compound, case, theory, remark, result
wet-etch step in which aqueous HF2⁻ breaks the Nb-O bond of the Nb2O5 cluster model NbO(OH)2-ONbO(OH)2, "explicit solvation by 3 further H2O, 1 mol dm⁻³ etchant, mechanism in which the metal first coordinates the new ligand", ωB97M-V/C-PCM//B3LYP-D4, "this method missed its lab check; the metal has fewer neighbors than in many solids, so may react far more easily than its film; the metal may hold too few waters; ωB97M-V's barriers on metals are below measured ones; forms with a further bridge, which can be much lower, were left out", "Gibbs energy barrier at 25 °C (largest rise from the reactants or any minimum reached first) 66.6 kJ/mol; log10 of the Eyring rate per bond in s⁻¹ (25 °C, 1 mol/L of etchant) 1.1"
the aqueous cleavage of the Si-O bond of Si(OH)2(O⁻)-OSiH3 (a cluster model of SiO2 in an alkali) by acid hydrolysis with H3O⁺, "3 further explicit waters, etchant at 1 mol/L, an alternative to the lowest path found, associative path", ωB97M-V/SMD//B3LYP-D4, this method missed its lab check, Gibbs energy barrier at 25 °C (largest rise from the reactants or any minimum reached first) 78.0 kJ/mol
F⁻-mediated splitting of Ge(GeH3)(SiH3)(OH)-SiH3 (SiGe model cluster) at its Ge–Si bond under aqueous conditions, "direct reaction in 1 M etchant without forming an adduct, 3 extra explicit solvent waters", ωB97M-V/C-PCM//B3LYP-D4, "this method missed its lab check; rough, as its top isn't a saddle; ωB97M-V's barriers for Ge and SiGe are far above those from measured etch rates", "Gibbs energy barrier at 25 °C (largest rise from the reactants or any minimum reached first) 138.4 kJ/mol; log10 of the Eyring rate per bond in s⁻¹ (25 °C, 1 mol/L of etchant) -11.5"
aqueous Si–N cleavage of the SiF3-N(SiH3)2 cluster model of SiN_x with water as the reactant and HF as the promoter, "with 3 extra explicit water molecules and 1 M etchant, via an associative route", ωB97M-V/C-PCM//B3LYP-D4, this method missed its lab check; a structure keeps a stray imaginary mode; ωB97M-V's Si-N barriers are far below those from measured etch rates, "Gibbs energy barrier at 25 °C (largest rise from the reactants or any minimum reached first) 69.9 kJ/mol; log10 of the Eyring rate per bond in s⁻¹ (25 °C, 1 mol/L of etchant) 0.5"
"aqueous Si–O scission in a Si(OH)3-OSiH3 cluster used to model SiO2 (H2O as the attacking species, H2PO4⁻ as the assisting anion)", "with 3 extra explicit water molecules and 1 M etchant, via an associative route", ωB97M-V/C-PCM//B3LYP-D4, this method missed its lab check, "Gibbs energy barrier at 25 °C (largest rise from the reactants or any minimum reached first) 52.7 kJ/mol; log10 of the Eyring rate per bond in s⁻¹ (25 °C, 1 mol/L of etchant) 3.6"
cleavage of the Si–N bond by H3PO4 in water for the Si(NH2)3-NHCH3 cluster model of SiCN, "extra explicit waters: 3, etchant: 1 M, mechanism: associative, path: alternative to the lowest found", r2SCAN-D4/SMD//B3LYP-D4, this method missed its lab check; ωB97M-V's Si-N barriers are far below those from measured etch rates, Gibbs energy barrier at 25 °C (largest rise from the reactants or any minimum reached first) 49.7 kJ/mol
cleavage of the Al–N bond by HF in water for the Al(OH)2(H2O)-NHAl(OH)2(H2O) cluster model of AlN, "explicit solvation by 3 further H2O, 1 mol dm⁻³ etchant, mechanism in which the metal first coordinates the new ligand", PBE0-D3(BJ)/SMD//B3LYP-D4, "this method missed its lab check; the metal has fewer neighbors than in many solids, so may react far more easily than its film; the metal may hold too few waters; ωB97M-V's barriers on metals are below measured ones; forms with a further bridge, which can be much lower, were left out", "Gibbs energy barrier at 25 °C (largest rise from the reactants or any minimum reached first) 52.1 kJ/mol; log10 of the Eyring rate per bond in s⁻¹ (25 °C, 1 mol/L of etchant) 3.7"
the aqueous cleavage of the Si-Si bond of SiH2(OH)-SiH2SiH3 (a cluster model of silicon) by HF, "3 further explicit waters, etchant at 1 mol/L, an alternative to the lowest path found, associative path", DLPNO-CCSD(T)/CBS//B3LYP-D4 plus ωB97M-V/SMD solvation, this method missed its lab check, Gibbs energy barrier at 25 °C (largest rise from the reactants or any minimum reached first) 86.9 kJ/mol
aqueous cleavage of the Si-O bond of Si(OH)2-O in the ring Si(OH)2O(SiH2O)3 (a cluster model of SiO2) by water (helped by H3PO4), "extra explicit waters: 3, etchant: 1 M, mechanism: associative, path: alternative to the lowest found", r2SCAN-D4/SMD//B3LYP-D4, this method missed its lab check, Gibbs energy barrier at 25 °C (largest rise from the reactants or any minimum reached first) 84.4 kJ/mol
H2PO4⁻-mediated Si–N bond breaking in the Si(NH2)3-NHSiH3 cluster model of silicon nitride in water, "with 3 extra explicit water molecules and 1 M etchant, via an associative route", LC-ωPBE-D3(BJ)/SMD//B3LYP-D4, "this method missed its lab check; probably overstates the barrier, as another protonated group would leave first; ωB97M-V's Si-N barriers are far below those from measured etch rates", "Gibbs energy barrier at 25 °C (largest rise from the reactants or any minimum reached first, even off the path) 51.8 kJ/mol; log10 of the Eyring rate per bond in s⁻¹ (25 °C, 1 mol/L of etchant) 3.7"
aqueous Si-C hydrolysis of low-k OSG (cluster model Si(OSiH3)(OH)2-CH3), associative reaction in pure water with 3 more waters included explicitly, r2SCAN-D4/SMD//B3LYP-D4, this method missed its lab check; a lower path may exist, "Gibbs energy barrier at 25 °C (largest rise from the reactants or any minimum reached first) 180.0 kJ/mol; log10 of the Eyring rate per bond in s⁻¹ (25 °C, in pure water) -18.7"
aqueous cleavage of the Si-N bond of SiH3-NHSiH3 (a cluster model of hydrogen-rich nitride or polysilazane) by F⁻, "with 3 extra explicit water molecules and 1 M etchant, via an associative route", DLPNO-CCSD(T)/CBS//B3LYP-D4 plus ωB97M-V/SMD solvation, "this method missed its lab check; rough, as its top isn't a saddle; ωB97M-V's Si-N barriers are far below those from measured etch rates", "Gibbs energy barrier at 25 °C (largest rise from the reactants or any minimum reached first) 77.2 kJ/mol; log10 of the Eyring rate per bond in s⁻¹ (25 °C, 1 mol/L of etchant) -0.7"